DFT results

| Formula | Space group | Functional | net spin moment [μ_B/atom] |
|---|---|---|---|
| CsNaMnF$_5$ | No. 38 | r2SCAN+U | 0.00 |
| K$_2$PtSb$_2$ | No. 63 | PBE | 0.00 |
| Na$_2$Cu$_2$ZnSe$_3$ | No. 186 | r2SCAN | 0.00 |
| BiMnO(AsO$_4$) | No. 15 | r2SCAN+U | 0.00 |
| Ag$_2$Cd(CN)$_4$ | No. 10 | r2SCAN | 0.00 |
| rhombohedral perovskite LaNiO$_3$ | - | r2SCAN+U | 0.20 |
| Pb$_2$SnC$_{12}$F$_6$ | No. 1 | r2SCAN+rVV10 | 0.00 |
| Li$_3$Al$_6$O$_8$ | No. 164 | r2SCAN | 0.00 |